compound	symmetry	functional	remark	ΔH_mix relative to Ra2AsI (R-3m) and Ba2AsI (R-3m) [meV per atom]
Ba2Ra4As3I3	P-1	N12-SX	doubtful: it includes the strain energy of another functional's geometry	2.649